Computed values

| Compound | Symmetry | System | Theory | Remark | Result |
|---|---|---|---|---|---|
| amorphous Si2N2O with 1.7 NH2, 3.4 OH and 3.4 NH per nm² | - | reaction O-H* + SiHCl3 → O-SiHCl2* + HCl, 1.18 nm² cell, gas at 10 Pa | transition-state theory on ωB97M-V//r2SCAN+rVV10 | r2SCAN+rVV10 missed its lab check on sticking probabilities; its edge-sharing tetrahedra may be unusually reactive; one patch of a glass that a learned potential made; the adsorbed by-product has given its proton to another atom; the slab has a lower form | log10 of the reverse rate constant in s⁻¹ (250 °C) 0.9 |
| dried amorphous SiO2 substrate with exposed, strained silicon sites and 1.4 × 10¹⁴ free OH groups per cm² | - | Zr atom (in Cl3Zr; bonded to 3 Cl, and to O of the surface) of reacted ZrCl4 (split into Cl3Zr (on O) and Cl (on Si)), coverage 0.69 per nm² | HSE06 ΔSCF on r2SCAN+rVV10 geometries | its lab check passed, but had no case like this; one small patch, and a learned potential made the glass; the surface is metastable, as it has a lower form; its calibration, in a metal, may not carry over; other products may be lower; less sure for a transition metal in a compound | core-level Zr 3d5/2 binding energy (from the vacuum level of the adsorbate-free surface, calibrated to one measured line) 188.53 eV |
| amorphous In-Ga-Zn-O (In:Ga:Zn = 4:1:1) | - | In atom (bonded to 5 O and 1 H; to 6 O without the defect; 2.20 Å from the defect) at an O vacancy holding one H (charge +1; as H on metal; the missing O was bonded to 2 In, 1 Ga and 1 Zn; nearest metals In at 2.1 Å, Ga at 2.1 Å, In at 2.2 Å, Zn at 2.4 Å and Zn at 3.4 Å) | DFT (r2SCAN) | not checked against measurements; a learned potential made the glass; without the cell's charged background, about 0.2 eV higher per unit of positive charge; with the core hole its sign may differ | initial-state In 1s binding-energy shift (relative to its element's mean in the defect-free film) 0.09 eV; initial-state In 1s binding-energy shift (relative to the same atom without the defect) 0.26 eV |
| W | Im-3m | substitutional aluminum dopant | RPBE on r2SCAN geometries | not checked against measurements | solution energy (against bulk Al) 0.01 eV |
| pair of neutral P and Ge atoms in vacuum | - | lowest electronic state found, classical scattering by the repulsive part of the potential, by centre-of-mass energy | scalar-relativistic CCSD(T) | not checked against measurements | momentum-transfer cross section (at 100 eV) 3.27 Å²; momentum-transfer cross section (at 300 eV) 1.89 Å²; momentum-transfer cross section (at 1000 eV) 0.976 Å²; momentum-transfer cross section (at 3000 eV) 0.456 Å² |
| [Sb(C5H7O2)(OH)2](aq) | - | seesaw, singlet, ligand bound by 2 carbonyl O; ligand, in any protonation state: acetylacetonate | ωB97M-V/SMD//B3LYP-D4 with no outer waters | - | intrinsic atomic orbital charge on Sb 1.62 e; intrinsic atomic orbital charge on the acetylacetonate ligand -0.50 e; mean intrinsic atomic orbital charge per hydroxide ligand -0.56 e; intrinsic atomic orbital charge on the most positive H 0.395 e |
| *SiBrI3 → *SiBrI2 + *I on Mo3Si(110) (Si-terminated) | - | - | harmonic transition-state theory on RPBE//rev-vdW-DF2 | the barrier may be too low, as DFT didn't follow the whole path; it probably has a faster way to split | log10 of the forward rate constant in s⁻¹ (200 °C) 10.4; log10 of the forward rate constant in s⁻¹ (300 °C) 10.8; log10 of the forward rate constant in s⁻¹ (400 °C) 11.1; log10 of the backward rate constant in s⁻¹ (300 °C, per site at unit coverages) 4.7; log10 of the reaction probability per collision from the gas (300 °C) -0.2 |
| [Sb(C6H4O2)(OH)2]− in water | - | seesaw, singlet, ligand bound by 2 phenolic O; ligand, in any protonation state: catecholate | ωB97M-V/SMD//B3LYP-D4 with 12 explicit outer waters | - | total intrinsic atomic orbital charge on the outer waters -0.42 e |
| the gas-phase ion-pair formation e⁻ + ScFCl2 → ScFCl⁺ + Cl⁻ + e⁻ | - | - | r2SCAN-D4//ωB97X-D3(BJ) | not checked against measurements | thermochemical threshold energy at 0 K 8.65 eV |
| gaseous B(NHMe)3 | - | name: tris(methylamino)borane | CCSD(T)//ωB97X-D3(BJ) | - | vertical ionization energy 8.31 eV |
| surface reaction CH2NC(CH3)NC* + O* ⟶ CHNC(CH3)NC* + OH* on the Co(0001) slab | - | - | RPBE//rev-vdW-DF2 | - | activation barrier from the separately adsorbed reactants 1.04 eV |
| cluster of 6 Al atoms on the clean β-Mo2N(001) surface | - | unreacted with the surface | RPBE | the same calculation in r2SCAN+rVV10 missed its lab check | energy of the heaped or upright form less the flat-lying form 0.44 eV |
| perovskite compound LaScO3 | - | (001) film at 0% biaxial strain, space group Pnma | r2SCAN+rVV10 | not checked against measurements | effective coordination number of Sc 6; largest displacement of Sc from its ideal site 0.00 Å; largest displacement of O from its ideal site 0.58 Å |
| transition state of the gas-phase oxidative addition Rh(acac)(cod) + HCl → RhH(acac)(cod)Cl | - | singlet path; acac: acetylacetonate, cod: 1,5-cyclooctadiene | ωB97X-D3(BJ) | - | Cl-H distance (breaking bond) 1.66 Å; Cl-H Mayer bond order (breaking bond) 0.40; Rh-Cl distance (forming bond) 2.48 Å; Rh-Cl Mayer bond order (forming bond) 0.58; Rh-H distance (forming bond) 1.59 Å; Rh-H Mayer bond order (forming bond) 0.54 |
| Ag2 Ge1 Li1 | Fm-3m | r2SCAN structure | r2SCAN + Boltzmann transport with a constant mean free path | this method missed its lab check | ordinary weak-field Hall coefficient at 295 K (negative if electron-like) 2.08 ×10⁻¹⁰ m³/C |
| the reaction SiBrI* → SiI* + Br* on Si-terminated C49-TiSi2(021) (axes a < c < b) | - | - | rev-vdW-DF2 | the surface itself rearranges | Br-Si distance in the transition state (breaking bond) 2.72 Å; magnitude of the transition state's imaginary frequency (rigid slab) 78 cm-1; net Bader charge on the adsorbate in the transition state -0.49 e; zero-point correction to the forward barrier -0.01 eV |
| 4H-SiC | - | pair made of a substitutional fluorine impurity at the carbon site and a substitutional boron impurity at the carbon site, 4H polytype, charge +1, spin 1/2, on the quasi-cubic site of C and the quasi-cubic site of C, about C1 symmetry, nucleus: Si with 4 C at 1.87 to 1.89 Å, 2.91 Å from the atom with the most spin | DD-PBE0 on HSE06 geometries | this charge is never the stable one; the isotropic part lacks core polarization | isotropic ²⁹Si hyperfine coupling a -31.3 MHz; axial ²⁹Si hyperfine coupling b (A∥ = a + 2b) -1.81 MHz |
| formation of NH2* and HI* from NH3* and I* on Ni-terminated δ-Ni2Si(100), axes chosen so that b < a < c | - | - | rev-vdW-DF2 | this method missed its lab check | activation barrier from the separately adsorbed reactants 1.98 eV |
| InP(110) (initially clean) + 4.1 HF(ads) per nm² | - | removal of one surface atom as PF3(g), 1.47 nm² cell | rev-vdW-DF2//r2SCAN+rVV10 | not checked against measurements; a rebuilt layer, which a real surface needn't reach; an upper bound | removal energy (at the easiest site found, with any ligands taken from the surface) 1.79 eV |
| dissociative electron attachment to gas-phase SiFClBr yielding F⁻ and SiClBr | - | - | PBE0-D3(BJ)//ωB97X-D3(BJ) | not checked against measurements | thermochemical threshold energy at 0 K 1.41 eV |
| HCHO* dissociation to HCO* + H* at the (111) surface of rhodium | - | - | rev-vdW-DF2 | - | C-H distance in the transition state (breaking bond) 1.40 Å; magnitude of the transition state's imaginary frequency (rigid slab) 443 cm-1; net Bader charge on the adsorbate in the transition state -0.38 e; zero-point correction to the forward barrier -0.14 eV |
| gas-phase ion-pair formation e⁻ + iPr-amd → CH3CNCH(CH3)2⁺ + NiPr⁻ + e⁻ | - | parent molecule: the neutral radical of the N,N'-diisopropylacetamidinato ligand | PBE0-D3(BJ)//ωB97X-D3(BJ) | not checked against measurements | thermochemical threshold energy at 0 K 8.71 eV |
| Al1 Ru1 | Pm-3m | cobalt diffusion by exchange with a vacancy, on Ru's site, paired with a vacancy of Ru, rich limits set by the pure elements or spontaneous vacancies, ignoring other compounds | optB86b-vdW on r2SCAN geometries | the same calculation in r2SCAN missed its lab check; an upper bound; diffusion in real samples may be far faster | activation energy of diffusion with equilibrium vacancies (Ru-rich) 3.85 eV; activation energy of diffusion with equilibrium vacancies (Al-rich) 2.59 eV |
| Al in place of one Si atom 2.3 Å below the Mo/Si-terminated tetragonal MoSi2(110) surface | - | - | RPBE on rescaled rev-vdW-DF2 geometries | the same calculation in rev-vdW-DF2 missed its lab check on pure metals | substitution energy (Al taken from solid Al, Si returned to solid Si) 0.23 eV; segregation energy (from the like site 4.5 Å deep, negative if this site is favored) 0.06 eV |